Relaxed structures from a DFT study of interstitial Fe near the interface of Si4O5N2 on Si(001)

They can include metastable forms and reference structures, such as a clean host or a free molecule. Learned potentials proposed many of the starting structures, and made any amorphous part.

A periodic cell (FeH6N22O54Si154, charge +1, net moment 3 μB), relaxed in HSE06:
237
Lattice="11.5491 0 0 0 11.5491 0 -0.5436 -0.5228 28.8671" pbc="T T T"
O 10.83 7.272 0.132
O 0.393 11.323 0.313
O 3.307 11.288 0.335
Si 10.301 11.403 0.494
Si 2.305 3.466 0.625
Si 9.277 3.817 0.61
O 5.178 6.012 0.625
Si 4.95 11.231 0.616
Si 4.616 7.526 0.665
Si 5.285 3.286 0.806
Si 9.342 7.46 0.997
Fe 0.018 5.658 1.148
Si 2.329 7.545 1.059
Si 1.849 11.305 1.122
Si 9.575 1.766 1.83
O 5.595 8.071 1.84
Si 9.54 9.58 1.972
Si 5.513 1.449 2.114
Si 5.504 5.222 2.063
Si 2.036 5.411 2.082
Si 1.863 1.783 2.227
Si 9.281 5.515 2.255
Si 5.543 9.659 2.295
Si 1.82 9.385 2.395
Si 7.594 1.708 3.275
Si 11.376 1.849 3.409
Si 7.615 9.657 3.413
Si 11.371 5.548 3.489
Si 7.356 5.615 3.502
Si 11.335 9.437 3.519
Si 3.729 1.713 3.62
Si 3.762 5.55 3.623
Si 3.698 9.559 3.744
Si 7.596 -0.065 4.842
Si 7.505 3.626 4.763
Si 11.351 7.502 4.84
Si 7.502 7.631 4.75
Si 11.374 11.438 4.783
Si 11.374 3.672 4.879
Si 3.714 7.536 4.924
Si 3.724 3.639 4.96
Si 3.659 11.444 5.054
Si 9.495 -0.111 6.205
Si 9.419 3.684 6.191
Si 1.737 7.529 6.21
Si 9.412 7.53 6.171
Si 5.653 7.562 6.232
Si 5.669 11.42 6.237
Si 5.664 3.649 6.257
Si 1.751 3.676 6.251
Si 1.681 11.43 6.252
Si 1.719 9.477 7.546
Si 9.457 9.48 7.531
Si 5.64 1.747 7.626
Si 1.73 1.77 7.622
Si 9.465 1.779 7.594
Si 1.754 5.62 7.593
Si 5.659 5.617 7.575
Si 9.428 5.619 7.56
Si 5.629 9.489 7.584
Si 3.684 1.747 8.935
Si 3.707 5.629 8.931
Si 11.365 5.627 8.941
Si 3.655 9.498 8.887
Si 7.553 9.492 8.932
Si 11.371 9.487 8.918
Si 7.551 1.746 8.969
Si 11.377 1.774 8.974
Si 7.545 5.624 8.969
Si -0.161 -0.164 10.328
Si 3.667 -0.169 10.301
Si 7.538 -0.165 10.347
Si -0.162 3.692 10.306
Si 3.694 3.673 10.271
Si 7.534 3.675 10.291
Si -0.16 7.586 10.281
Si 3.67 7.596 10.264
Si 7.545 7.581 10.294
Si 9.451 3.643 11.628
Si 1.783 3.659 11.646
Si 5.608 3.681 11.638
Si 9.478 7.608 11.637
Si 5.593 7.662 11.617
Si 1.774 -0.171 11.703
Si 5.574 -0.162 11.676
Si 9.472 -0.156 11.7
Si 1.759 7.561 11.664
Si 9.497 5.616 12.846
Si 5.546 5.695 12.848
Si 5.574 1.759 13.027
Si 1.769 5.589 12.969
Si 1.759 1.759 13.069
Si 9.458 1.763 13.066
Si 1.815 9.462 13.091
Si 5.626 9.522 13.121
Si 9.463 9.493 13.087
Si 7.527 5.777 14.036
Si -0.198 5.443 14.253
Si 3.708 5.674 14.312
Si -0.169 1.716 14.448
Si 7.494 1.726 14.386
Si 3.685 1.814 14.445
Si -0.139 9.423 14.409
Si 3.724 9.457 14.535
Si 7.568 9.627 14.521
Si 7.342 3.865 15.282
Si -0.11 7.366 15.535
Si 7.541 7.544 15.585
Si 3.624 3.811 15.748
Si -0.171 -0.229 15.813
Si 3.743 -0.1 15.821
Si -0.25 3.622 15.836
Si 3.749 7.469 15.874
Si 7.633 -0.011 16.06
Si 9.08 3.865 16.745
Si 5.638 4.445 16.795
Si 9.496 7.08 16.771
Si 5.796 6.795 16.946
Si 1.702 6.88 16.933
Si 1.757 0.186 17.029
H 1.742 1.686 17.026
Si 1.716 4.377 17.063
Si 5.588 -0.037 17.313
N 9.304 5.43 17.416
Si 9.693 -0.03 17.479
O 8.31 2.758 17.762
O 1.398 7.841 18.238
O 5.369 10.119 18.211
O 6.053 3.948 18.338
N 5.662 1.348 18.424
N 9.773 7.639 18.406
O 10.252 1.125 18.537
O 1.987 3.714 18.548
O 6.303 6.975 18.502
O 9.486 10.239 18.453
Si 6.915 2.598 18.597
Si 9.713 6.016 18.946
Si 1.856 -0.047 19.366
Si 9.398 8.944 19.413
O 11.142 5.457 19.465
N 3.572 -0.095 19.611
O 3.428 8.677 19.573
Si 4.437 9.949 19.553
Si 1.824 8.378 19.694
Si 4.554 1.327 19.782
Si 7.154 7.071 19.878
Si 10.882 1.325 20.036
N 1.058 1.492 19.952
Si 1.934 3.043 20.025
N 7.812 8.673 20.01
O 7.427 2.311 20.097
N 8.501 5.935 20.127
N 1.205 9.995 20.071
N 3.494 2.526 20.564
O 1.371 7.107 20.687
O 7.572 -0.301 20.827
Si 0.462 5.708 20.813
O 10.385 9.031 20.751
O 5.423 9.715 20.811
O 10.615 -0.006 20.898
O 10.174 2.49 20.922
H 6.161 6.846 20.932
O 1.34 4.302 20.969
Si 7.024 9.747 21.065
Si 7.062 1.19 21.229
Si -0.097 10.199 21.179
N 5.383 1.171 21.331
Si 9.03 5.646 21.725
N 10.766 5.873 22.032
H 2.922 0.515 22.08
Si 3.893 1.611 22.056
O 8.653 4.157 22.226
Si 9.267 2.67 22.274
O 8.003 1.663 22.455
O 8.101 6.672 22.572
O 7.314 9.256 22.596
O 0.503 10.398 22.689
O 5.626 7.423 23.349
Si 7.215 7.803 23.294
O 3.967 2.042 23.63
O 10.162 2.452 23.602
H 1.317 4.768 23.726
Si 10.973 6.152 23.716
O 10.817 7.734 24.083
Si 0.984 10.912 24.171
H 7.081 4.371 24.287
N 0.856 5.431 24.333
O 3.207 8.071 24.334
O 2.49 -0.046 24.351
O 9.663 5.535 24.466
O 0.043 0.573 24.692
Si 4.692 7.497 24.664
Si 3.579 1.039 24.885
N 7.814 7.737 24.902
Si 10.438 1.659 24.973
N 7.11 4.942 25.118
N 0.873 9.495 25.131
O 4.597 6.004 25.334
Si 8.371 6.083 25.271
Si 10.905 8.759 25.334
O 4.886 0.243 25.413
O 9.771 9.897 25.435
Si 2.186 8.499 25.538
O 9.158 0.89 25.586
N 5.357 8.594 25.811
Si 1.364 5.544 25.973
Si 7.035 8.814 26.01
N 7.25 10.528 26.018
O 3.033 1.969 26.091
O 10.842 2.76 26.094
Si 5.736 5.125 26.111
O 1.791 7.078 26.222
Si 8.875 10.991 26.241
O 2.493 4.479 26.433
Si 5.904 -0.112 26.636
O 10.869 7.922 26.721
O 2.95 9.356 26.66
N 5.133 3.65 26.754
N 8.846 6.14 26.911
Si 3.442 3.274 26.983
N 0.004 5.257 27.028
Si 4.444 9.076 27.168
O 6.46 1.261 27.285
Si -0.374 3.617 27.396
O 6.278 5.998 27.383
Si 10.424 6.515 27.364
O 7.433 8.36 27.527
O 9.218 10.997 27.834
Si 6.143 2.743 27.873
Si 7.592 6.779 27.898
N 5.089 10.51 27.875
O 0.79 2.83 28.18
O 4.38 7.867 28.223
O 7.588 3.351 28.311
O 10.064 3.757 28.597
H 1.22 7.2 28.575
N 3.282 2.926 28.691

A periodic cell (FeH6N22O54Si154, net moment 2 μB), relaxed in HSE06:
237
Lattice="11.5491 0 0 0 11.5491 0 -0.5436 -0.5228 28.8671" pbc="T T T"
O 10.953 7.174 0.121
Fe 1.313 5.886 0.197
O 0.398 11.386 0.324
Si 2.109 3.635 0.406
O 3.301 11.354 0.356
Si 10.31 11.43 0.52
Si 9.337 3.793 0.59
Si 4.938 11.263 0.645
O 5.14 6.048 0.65
Si 5.159 3.299 0.799
Si 4.633 7.576 0.755
Si 9.508 7.412 1.002
Si 1.845 11.466 1.149
Si 2.404 7.635 1.366
O 5.733 8.122 1.819
Si 9.563 1.778 1.86
Si 9.587 9.567 1.96
Si 5.478 1.487 2.13
Si 5.457 5.22 2.066
Si 1.833 1.998 2.167
Si 9.399 5.498 2.252
Si 5.578 9.695 2.31
Si 1.789 5.654 2.391
Si 1.81 9.563 2.441
Si 7.573 1.739 3.28
Si 11.38 1.909 3.418
Si 7.394 5.611 3.43
Si 7.655 9.674 3.412
Si 3.675 1.767 3.604
Si 3.725 5.569 3.625
Si 11.334 5.62 3.6
Si 11.333 9.494 3.56
Si 3.719 9.579 3.757
Si 7.506 7.629 4.722
Si 7.601 -0.041 4.838
Si 11.37 -0.049 4.8
Si 7.505 3.662 4.76
Si 11.365 3.708 4.927
Si 3.726 7.54 4.928
Si 11.324 7.568 4.905
Si 3.655 -0.064 5.039
Si 3.736 3.669 4.973
Si 5.666 -0.092 6.227
Si 9.488 -0.061 6.218
Si 9.404 3.71 6.212
Si 1.745 7.557 6.217
Si 5.664 7.594 6.226
Si 9.38 7.585 6.199
Si 1.685 -0.095 6.256
Si 1.761 3.696 6.264
Si 5.671 3.674 6.263
Si 9.433 9.53 7.548
Si 1.734 1.791 7.63
Si 5.649 1.773 7.629
Si 9.451 1.813 7.617
Si 1.752 5.646 7.598
Si 5.66 5.647 7.571
Si 9.418 5.655 7.566
Si 1.718 9.502 7.551
Si 5.631 9.523 7.575
Si 3.689 1.766 8.936
Si 11.359 5.649 8.939
Si 3.707 5.65 8.928
Si 3.656 9.519 8.883
Si 7.537 9.534 8.946
Si 11.362 9.51 8.915
Si 7.543 1.767 8.989
Si 11.376 1.794 8.978
Si 7.536 5.649 8.973
Si 3.665 -0.152 10.3
Si -0.169 -0.145 10.329
Si -0.167 3.713 10.306
Si 3.692 3.693 10.269
Si 7.525 3.701 10.297
Si -0.169 7.607 10.277
Si 3.666 7.615 10.259
Si 7.534 7.608 10.291
Si 7.527 -0.139 10.367
Si 1.778 3.674 11.642
Si 5.599 3.699 11.642
Si 9.444 3.659 11.627
Si 9.467 7.624 11.632
Si 5.584 7.679 11.615
Si 1.769 -0.157 11.699
Si 5.562 -0.145 11.686
Si 9.467 -0.141 11.705
Si 1.752 7.575 11.655
Si 9.487 5.631 12.842
Si 5.537 5.712 12.848
Si 5.561 1.775 13.028
Si 1.76 5.604 12.963
Si 1.75 1.771 13.063
Si 9.449 1.778 13.065
Si 1.807 9.47 13.081
Si 5.615 9.532 13.121
Si 9.453 9.503 13.083
Si 7.518 5.788 14.035
Si -0.209 5.45 14.247
Si 3.697 5.685 14.308
Si -0.179 1.722 14.443
Si 7.482 1.734 14.382
Si 3.673 1.823 14.442
Si -0.147 9.422 14.397
Si 3.711 9.461 14.53
Si 7.557 9.63 14.516
Si 7.329 3.872 15.276
Si -0.123 7.369 15.531
Si 7.53 7.551 15.587
Si 3.609 3.82 15.741
Si -0.187 -0.233 15.796
Si 3.725 -0.097 15.811
Si -0.264 3.627 15.83
Si 3.737 7.476 15.873
Si 7.614 -0.011 16.048
Si 9.064 3.865 16.739
Si 5.622 4.452 16.785
Si 9.484 7.08 16.77
Si 5.782 6.8 16.944
Si 1.689 6.88 16.923
Si 1.737 0.187 17.014
H 1.72 1.686 17.019
Si 1.702 4.38 17.055
Si 5.569 -0.043 17.299
N 9.287 5.429 17.413
Si 9.673 -0.051 17.454
O 8.294 2.756 17.755
O 1.381 7.837 18.23
O 5.359 10.116 18.207
O 6.034 3.949 18.328
N 5.635 1.348 18.402
N 9.76 7.633 18.409
O 9.457 10.227 18.441
O 10.244 1.101 18.505
O 1.976 3.716 18.539
O 6.285 6.969 18.503
Si 6.891 2.594 18.579
Si 9.696 6.01 18.945
Si 1.838 -0.055 19.347
Si 9.379 8.939 19.411
O 11.127 5.451 19.457
Si 4.423 9.942 19.546
N 3.552 -0.105 19.593
O 3.414 8.669 19.565
Si 1.809 8.372 19.685
Si 4.529 1.32 19.762
N 1.04 1.488 19.93
Si 7.137 7.059 19.88
Si 10.865 1.315 20.004
Si 1.917 3.038 20.012
N 7.796 8.661 20.012
O 7.392 2.297 20.078
N 8.483 5.924 20.125
N 1.188 9.989 20.052
N 3.475 2.517 20.551
O 1.356 7.101 20.677
O 10.368 9.035 20.745
O 7.553 -0.318 20.816
O 10.118 2.491 20.836
Si 0.446 5.702 20.807
O 5.406 9.702 20.806
O 10.614 -0.003 20.895
H 6.144 6.833 20.933
O 1.32 4.293 20.959
Si 7.007 9.731 21.069
Si 7.028 1.172 21.206
Si -0.104 10.195 21.172
N 5.353 1.142 21.305
Si 9.013 5.639 21.725
Si 3.871 1.588 22.041
N 10.749 5.869 22.02
H 2.877 0.512 22.058
Si 9.238 2.646 22.209
O 8.648 4.144 22.217
O 7.961 1.662 22.426
O 8.089 6.67 22.57
O 7.304 9.247 22.599
O 0.518 10.365 22.673
Si 7.217 7.8 23.319
O 5.631 7.419 23.382
O 10.183 2.335 23.468
O 3.982 1.994 23.613
Si 10.955 6.165 23.702
H 1.156 4.647 23.765
O 10.8 7.748 24.042
Si 1.009 10.869 24.161
O 2.52 -0.096 24.34
H 7.064 4.359 24.316
N 0.839 5.439 24.309
O 3.229 8.057 24.357
O 9.653 5.539 24.453
O 0.064 0.53 24.659
Si 4.711 7.489 24.711
Si 3.608 0.994 24.879
Si 10.444 1.613 24.881
N 7.822 7.732 24.924
N 7.109 4.938 25.142
N 0.882 9.456 25.123
Si 8.371 6.072 25.289
Si 10.911 8.726 25.334
O 4.922 0.212 25.412
O 4.617 6.003 25.383
O 9.182 0.855 25.549
O 9.787 9.864 25.488
Si 2.196 8.471 25.555
O 10.829 2.826 25.864
Si 1.379 5.507 25.941
N 5.369 8.582 25.863
O 3.073 1.931 26.073
Si 7.05 8.798 26.059
N 7.266 10.514 26.061
Si 5.753 5.12 26.164
O 1.803 7.037 26.217
O 2.512 4.433 26.33
Si 8.892 10.983 26.265
Si 5.916 -0.116 26.67
O 10.901 7.821 26.674
O 2.947 9.346 26.669
N 5.138 3.643 26.772
N 8.867 6.096 26.917
Si 3.445 3.251 26.96
N 0.06 5.155 27.063
Si 4.434 9.072 27.209
O 6.458 1.265 27.318
Si -0.383 3.452 27.297
O 6.315 5.991 27.428
Si 10.447 6.437 27.367
O 7.477 8.33 27.56
O 0.757 2.501 27.925
Si 6.098 2.736 27.94
Si 7.65 6.748 27.949
N 5.082 10.512 27.9
O 9.229 11.033 27.853
O 4.317 7.864 28.256
O 9.99 3.506 28.385
O 7.49 3.382 28.468
N 3.194 2.966 28.653
H 1.332 6.965 28.742

A periodic cell (FeH6N22O54Si154, charge -1, net moment 1 μB), relaxed in HSE06:
237
Lattice="11.5491 0 0 0 11.5491 0 -0.5436 -0.5228 28.8671" pbc="T T T"
O 10.903 7.225 0.143
O 0.385 11.35 0.34
O 3.288 11.386 0.309
Si 10.292 11.39 0.532
Si 9.29 3.808 0.569
Si 4.941 7.279 0.648
Si 4.924 11.311 0.621
Si 2.222 3.576 0.709
Si 5.282 3.443 0.789
O 6.458 6.543 0.857
Fe 3.629 5.536 1.047
Si 2.254 7.443 1.023
Si 9.46 7.397 0.971
Si 1.849 11.335 1.139
Si 9.55 1.769 1.831
Si 5.785 5.38 1.905
O 5.086 8.176 2.008
Si 9.559 9.527 1.961
Si 5.47 1.574 2.09
Si 1.853 1.823 2.246
Si 1.616 5.534 2.162
Si 9.305 5.489 2.243
Si 1.889 9.357 2.336
Si 5.442 9.728 2.312
Si 7.564 1.714 3.266
Si 7.584 9.604 3.346
Si 11.355 1.857 3.413
Si 3.633 5.625 3.424
Si 11.285 5.515 3.493
Si 11.385 9.424 3.477
Si 3.71 1.788 3.635
Si 7.408 5.544 3.574
Si 3.659 9.65 3.805
Si 7.495 7.61 4.74
Si 7.51 3.583 4.815
Si 3.698 7.538 4.84
Si 11.345 7.495 4.82
Si 7.559 11.444 4.788
Si 11.364 11.425 4.759
Si 11.357 3.665 4.906
Si 3.706 3.773 4.873
Si 3.619 -0.018 5.086
Si 1.763 3.701 6.226
Si 5.618 3.669 6.232
Si 9.416 3.661 6.224
Si 1.743 7.537 6.172
Si 9.407 7.548 6.156
Si 5.618 7.563 6.188
Si 5.651 11.429 6.224
Si 9.465 11.429 6.166
Si 1.641 -0.084 6.266
Si 9.416 5.63 7.549
Si 1.703 9.483 7.522
Si 9.439 9.489 7.52
Si 1.709 1.806 7.62
Si 5.615 1.764 7.605
Si 9.448 1.753 7.596
Si 1.74 5.64 7.574
Si 5.642 5.631 7.555
Si 5.605 9.486 7.556
Si 3.667 1.748 8.926
Si 3.691 5.637 8.916
Si 11.353 5.64 8.928
Si 3.636 9.502 8.87
Si 7.529 9.5 8.913
Si 11.358 9.499 8.903
Si 7.525 1.754 8.957
Si 11.359 1.781 8.975
Si 7.527 5.637 8.953
Si -0.173 -0.158 10.323
Si 3.649 -0.168 10.291
Si 7.514 -0.159 10.334
Si -0.184 3.705 10.299
Si 3.679 3.679 10.258
Si 7.519 3.686 10.277
Si -0.177 7.598 10.271
Si 3.652 7.603 10.253
Si 7.527 7.591 10.282
Si 1.767 3.664 11.635
Si 5.593 3.688 11.626
Si 9.431 3.654 11.622
Si 9.46 7.619 11.629
Si 5.576 7.669 11.608
Si 1.76 -0.167 11.7
Si 5.555 -0.158 11.67
Si 9.453 -0.148 11.688
Si 1.742 7.569 11.656
Si 9.479 5.626 12.841
Si 5.533 5.7 12.839
Si 5.558 1.764 13.018
Si 1.752 5.594 12.959
Si 1.743 1.764 13.063
Si 9.44 1.769 13.059
Si 1.799 9.467 13.089
Si 5.609 9.527 13.117
Si 9.446 9.503 13.081
Si 7.51 5.783 14.033
Si -0.215 5.449 14.249
Si 3.693 5.678 14.303
Si -0.186 1.721 14.443
Si 7.476 1.731 14.382
Si 3.67 1.82 14.44
Si -0.157 9.429 14.408
Si 3.709 9.463 14.533
Si 7.551 9.635 14.519
Si 7.326 3.869 15.28
Si -0.125 7.369 15.533
Si 7.528 7.551 15.582
Si 3.609 3.817 15.743
Si -0.188 -0.221 15.815
Si 3.729 -0.093 15.821
Si -0.268 3.626 15.835
Si 3.738 7.471 15.868
Si 7.614 -0.003 16.064
Si 9.06 3.868 16.747
Si 5.621 4.454 16.791
Si 9.481 7.083 16.77
Si 5.785 6.803 16.945
Si 1.691 6.882 16.925
Si 1.744 0.193 17.03
H 1.726 1.692 17.032
Si 1.703 4.376 17.065
Si 5.569 -0.026 17.322
N 9.283 5.434 17.414
Si 9.678 -0.027 17.486
O 8.29 2.765 17.772
O 1.399 7.851 18.227
O 5.355 10.129 18.221
O 6.031 3.957 18.337
N 5.638 1.356 18.44
N 9.759 7.64 18.407
O 6.293 6.988 18.499
O 9.477 10.237 18.454
O 10.231 1.117 18.559
Si 6.891 2.607 18.605
O 1.983 3.71 18.55
Si 9.693 6.017 18.947
Si 1.844 -0.046 19.367
Si 9.388 8.943 19.418
O 11.127 5.458 19.453
N 3.558 -0.093 19.626
O 3.424 8.679 19.582
Si 4.43 9.955 19.567
Si 1.818 8.38 19.688
Si 4.534 1.332 19.807
Si 7.139 7.078 19.882
N 1.043 1.492 19.956
Si 1.917 3.045 20.032
N 7.801 8.681 20.013
Si 10.868 1.316 20.058
O 7.396 2.328 20.107
N 8.48 5.935 20.123
N 1.194 9.993 20.058
N 3.473 2.528 20.587
O 1.361 7.106 20.671
O 10.382 9.028 20.749
O 7.556 -0.284 20.819
Si 0.439 5.715 20.809
O 5.421 9.723 20.82
O 10.624 -0.014 20.928
O 10.153 2.482 20.933
H 6.135 6.853 20.924
O 1.313 4.305 20.963
Si 7.025 9.758 21.078
Si 7.042 1.202 21.239
Si -0.09 10.183 21.192
N 5.363 1.177 21.353
Si 9.009 5.664 21.732
N 10.743 5.9 22.011
H 2.906 0.512 22.096
Si 3.873 1.612 22.091
O 8.64 4.167 22.217
Si 9.251 2.678 22.291
O 7.98 1.677 22.462
O 8.078 6.713 22.538
O 7.343 9.287 22.604
O 0.548 10.342 22.684
O 5.63 7.502 23.349
Si 7.227 7.835 23.322
O 10.141 2.449 23.609
O 3.938 2.037 23.663
H 1.197 4.699 23.711
Si 10.957 6.189 23.701
O 10.817 7.769 24.061
H 7.147 4.359 24.217
Si 0.996 10.875 24.181
N 0.844 5.46 24.272
O 2.489 -0.051 24.382
O 9.64 5.562 24.418
O 3.222 8.122 24.351
O 0.02 0.532 24.61
Si 4.7 7.528 24.677
Si 3.582 1.024 24.933
N 7.823 7.737 24.919
Si 10.46 1.64 24.973
N 7.122 4.932 25.046
N 0.885 9.483 25.166
O 4.598 5.999 25.251
Si 8.374 6.073 25.297
O 4.9 0.212 25.394
Si 10.911 8.74 25.366
O 9.79 9.89 25.472
O 9.184 0.88 25.61
Si 2.199 8.484 25.578
Si 1.33 5.522 25.928
N 5.364 8.582 25.858
O 10.986 2.716 26.04
Si 5.743 5.12 26.027
N 7.262 10.507 26.044
Si 7.047 8.786 26.066
O 3.075 1.925 26.18
O 1.793 7.042 26.184
O 2.477 4.438 26.277
Si 8.885 10.982 26.276
Si 5.907 -0.127 26.643
N 5.12 3.67 26.706
O 10.877 7.858 26.707
O 2.96 9.281 26.741
N 8.862 6.103 26.917
Si 3.428 3.325 26.966
N 0.006 5.209 26.984
O 6.455 1.272 27.238
O 6.307 6.04 27.228
Si 4.47 9.038 27.246
Si -0.366 3.579 27.39
Si 10.447 6.455 27.413
O 7.453 8.323 27.568
Si 6.1 2.742 27.852
Si 7.604 6.72 27.948
N 5.084 10.525 27.889
O 9.217 10.996 27.862
O 0.793 2.831 28.214
O 4.471 7.87 28.332
O 7.502 3.365 28.366
O 9.958 3.584 28.411
H 1.173 7.262 28.562
N 3.228 3.189 28.717

A periodic cell (FeH6N22O54Si154, charge -1, net moment 1 μB), relaxed in HSE06:
237
Lattice="11.5491 0 0 0 11.5491 0 -0.5436 -0.5228 28.8671" pbc="T T T"
O 11.034 7.27 0.115
O 3.301 11.349 0.337
O 0.397 11.355 0.338
O 6.852 6.839 0.374
Si 10.301 11.403 0.528
Si 9.295 3.836 0.567
Si 5.271 7.243 0.578
Si 4.939 11.249 0.628
Si 2.205 3.562 0.672
Si 5.285 3.444 0.811
Si 9.567 7.488 0.899
Fe 3.766 5.618 0.952
Si 2.385 7.472 1.008
Si 1.854 11.319 1.141
Si 9.553 1.791 1.823
O 5.414 8.054 1.997
Si 9.622 9.555 1.979
Si 5.485 1.536 2.074
Si 1.669 5.518 2.082
Si 1.861 1.814 2.237
Si 9.352 5.576 2.174
Si 5.527 5.221 2.274
Si 1.899 9.347 2.347
Si 5.52 9.652 2.299
Si 7.575 1.738 3.261
Si 11.362 1.864 3.406
Si 7.642 9.646 3.359
Si 11.311 5.526 3.46
Si 3.572 5.582 3.54
Si 7.463 5.635 3.511
Si 11.412 9.443 3.506
Si 3.724 1.76 3.62
Si 3.704 9.601 3.767
Si 7.522 7.654 4.744
Si 7.59 -0.07 4.796
Si 7.521 3.647 4.766
Si 11.364 7.496 4.815
Si 11.401 11.442 4.771
Si 3.684 3.704 4.926
Si 11.377 3.679 4.888
Si 3.703 7.539 4.883
Si 3.655 -0.06 5.057
Si 9.494 -0.104 6.17
Si 5.642 3.685 6.218
Si 9.423 3.685 6.199
Si 1.742 7.536 6.195
Si 5.645 7.567 6.196
Si 9.428 7.551 6.159
Si 5.675 11.435 6.219
Si 1.682 -0.09 6.262
Si 1.746 3.678 6.261
Si 1.715 9.487 7.533
Si 9.457 9.498 7.518
Si 1.725 1.785 7.64
Si 5.633 1.775 7.595
Si 9.464 1.775 7.586
Si 1.749 5.633 7.589
Si 5.654 5.636 7.56
Si 9.429 5.635 7.55
Si 5.62 9.495 7.558
Si 3.689 1.757 8.93
Si 3.704 5.639 8.924
Si 11.36 5.639 8.938
Si 3.651 9.506 8.875
Si 7.544 9.501 8.913
Si 11.367 9.503 8.911
Si 7.541 1.76 8.951
Si 11.366 1.778 8.98
Si 7.54 5.637 8.956
Si -0.17 -0.157 10.332
Si 3.661 -0.163 10.293
Si 7.525 -0.155 10.332
Si -0.172 3.702 10.305
Si 3.691 3.683 10.267
Si 7.529 3.686 10.28
Si -0.17 7.6 10.276
Si 3.662 7.606 10.258
Si 7.537 7.593 10.284
Si 1.776 3.665 11.642
Si 5.604 3.688 11.633
Si 9.44 3.651 11.627
Si 9.467 7.619 11.635
Si 5.586 7.67 11.612
Si 1.768 -0.163 11.701
Si 5.566 -0.157 11.672
Si 9.457 -0.149 11.696
Si 1.749 7.571 11.66
Si 9.485 5.624 12.846
Si 5.539 5.701 12.845
Si 5.563 1.763 13.024
Si 1.757 5.596 12.965
Si 1.748 1.765 13.069
Si 9.443 1.768 13.066
Si 1.803 9.469 13.092
Si 5.615 9.528 13.121
Si 9.448 9.502 13.089
Si 7.516 5.782 14.039
Si -0.211 5.448 14.256
Si 3.697 5.678 14.307
Si -0.183 1.719 14.45
Si 7.478 1.727 14.39
Si 3.675 1.817 14.446
Si -0.153 9.428 14.414
Si 3.712 9.463 14.537
Si 7.553 9.633 14.527
Si 7.325 3.866 15.283
Si -0.125 7.368 15.542
Si 7.528 7.549 15.587
Si 3.607 3.816 15.747
Si -0.189 -0.223 15.822
Si 3.728 -0.096 15.829
Si -0.269 3.625 15.842
Si 3.737 7.47 15.872
Si 7.609 -0.006 16.075
Si 9.054 3.863 16.754
Si 5.619 4.453 16.793
Si 9.478 7.079 16.779
Si 5.783 6.802 16.949
Si 1.692 6.878 16.933
Si 1.742 0.191 17.038
H 1.727 1.69 17.031
Si 1.702 4.372 17.073
Si 5.561 -0.033 17.337
N 9.274 5.429 17.418
Si 9.672 -0.032 17.491
O 8.279 2.761 17.776
O 1.402 7.843 18.237
O 5.343 10.124 18.235
O 6.023 3.954 18.338
N 5.625 1.353 18.448
N 9.748 7.634 18.414
O 6.285 6.987 18.503
O 9.468 10.229 18.453
O 10.223 1.115 18.559
Si 6.88 2.604 18.611
O 1.979 3.703 18.555
Si 9.675 6.011 18.955
Si 1.835 -0.05 19.377
Si 9.376 8.939 19.424
O 11.108 5.45 19.458
N 3.548 -0.098 19.637
O 3.415 8.674 19.604
Si 4.423 9.949 19.587
Si 1.808 8.374 19.702
Si 4.521 1.329 19.818
Si 7.125 7.077 19.893
N 1.031 1.49 19.959
Si 1.906 3.043 20.041
N 7.79 8.679 20.02
Si 10.856 1.315 20.061
O 7.382 2.327 20.112
N 8.46 5.928 20.128
N 1.181 9.989 20.058
N 3.46 2.523 20.598
O 1.339 7.101 20.681
O 7.544 -0.285 20.82
Si 0.412 5.708 20.819
O 10.372 9.025 20.75
O 5.417 9.72 20.837
O 10.608 -0.019 20.925
O 10.135 2.48 20.932
H 6.116 6.852 20.928
O 1.304 4.308 20.964
Si 7.023 9.755 21.097
Si 7.029 1.198 21.245
Si -0.102 10.182 21.195
N 5.35 1.174 21.361
Si 8.989 5.664 21.741
N 10.72 5.886 22.022
H 2.896 0.504 22.108
Si 3.86 1.606 22.104
O 8.626 4.165 22.23
Si 9.237 2.676 22.294
O 7.963 1.676 22.466
O 8.072 6.722 22.541
O 7.366 9.294 22.617
O 0.545 10.353 22.678
O 5.627 7.548 23.334
Si 7.234 7.844 23.348
O 10.121 2.43 23.609
H 1.486 5.186 23.619
O 3.924 2.031 23.675
Si 10.91 6.202 23.718
O 10.752 7.81 23.964
H 7.253 4.295 24.127
Si 0.974 10.866 24.188
N 0.801 5.482 24.299
O 3.181 8.108 24.334
O 2.461 -0.047 24.405
O 9.631 5.599 24.503
O -0.015 0.509 24.619
Si 4.669 7.516 24.642
Si 3.562 1.024 24.949
N 7.122 4.868 24.943
N 7.804 7.728 24.949
Si 10.423 1.616 24.971
O 4.546 5.94 25.088
N 0.847 9.459 25.147
Si 10.858 8.726 25.305
O 4.881 0.219 25.416
Si 8.306 6.047 25.374
O 9.759 9.889 25.459
O 9.139 0.865 25.606
Si 2.171 8.479 25.574
Si 5.72 5.099 25.877
Si 1.309 5.536 25.945
N 5.312 8.558 25.851
O 10.947 2.686 26.042
Si 7 8.747 26.106
N 7.227 10.488 26.073
O 3.063 1.94 26.192
O 1.816 7.042 26.23
O 2.468 4.462 26.313
Si 8.851 10.963 26.276
O 10.823 7.788 26.603
Si 5.885 -0.13 26.666
N 5.113 3.697 26.704
O 2.927 9.32 26.71
O 6.331 6.154 26.896
Si 3.424 3.339 26.968
N -0.024 5.191 26.966
N 8.786 6.052 27.009
Si 4.423 9.028 27.233
O 6.393 1.28 27.295
Si -0.374 3.563 27.367
Si 10.394 6.429 27.392
O 7.379 8.319 27.614
Si 6.101 2.789 27.849
N 5.061 10.503 27.891
O 9.219 10.99 27.861
Si 7.451 6.701 28.06
O 0.813 2.817 28.168
O 7.517 3.382 28.352
O 9.995 3.55 28.439
O 4.344 7.899 28.363
H 1.36 7.324 28.536
N 3.235 3.195 28.739
